First-principles data

According to r2SCAN, an O atom (bonded to 1 Ga and 2 Zn; 2.82 Å from the defect) at an O vacancy holding two H (charge 0; as two H on metals; the missing O was bonded to 1 In, 1 Ga and 1 Zn; nearest metals Zn at 2.1 Å, In at 2.1 Å, Zn at 2.7 Å, Ga at 3.0 Å and Ga at 3.1 Å) in a-InGaZnO4 obtained at a quenching rate of 3 K ps⁻¹ (remark: such values missed their lab check; a learned potential made the glass) has a nuclear quadrupole coupling constant C_Q of ¹⁷O of 4.86 MHz and an EFG tensor asymmetry of 0.29.